First-principles data

rev-vdW-DF2 run on CH2CC adsorbed on N-terminated ε-TaN(10-11) finished: shortest C-Ta distance (adsorbate C, surface Ta) = 2.08 Å, maximum C-C bond length within the adsorbate = 1.43 Å, intra-adsorbate C–H bond length = 1.10 Å
rev-vdW-DF2 run on CH3CC adsorbed on Al-terminated Al3Ta(110) finished: shortest C-Ta distance (adsorbate C, surface Ta) = 2.04 Å, shortest C-Al distance (adsorbate C, surface Al) = 2.12 Å, maximum C-C bond length within the adsorbate = 1.50 Å, intra-adsorbate C–H bond length = 1.10 Å